DFT results

Task: estimate the r2SCAN result for the Ta_Mo + H_i defect complex in cubic Mo (Im$\bar{3}$m) (supercell of 108 sites, pair distance 3.62 Å, 1 shared host neighbour, H with 4 neighbouring Mo).
Answer: change in the relaxation volume on pairing 0.0 Å³, largest displacement of a host atom 0.08 Å, Bader charge of Ta 0.61 e, shortest Ta-Mo distance 2.74 Å, displacement of Ta off the lattice site 0.00 Å and Bader charge of H -0.53 e

Q: What does r2SCAN give for the W_Ru + H_i defect complex in hexagonal Ru (P6$_{3}$/mmc) (96-site cell, d$_{pair}$ = 3.32 Å, 3 host neighbors in common, CN(H–Ru) = 6)?
A: The change in the relaxation volume on pairing is -0.1 Å³, the largest displacement of a host atom is 0.05 Å, the Bader charge of W is 0.88 e, the shortest W-Ru distance is 2.65 Å, the displacement of W off the lattice site is 0.01 Å and the Bader charge of H is -0.20 e.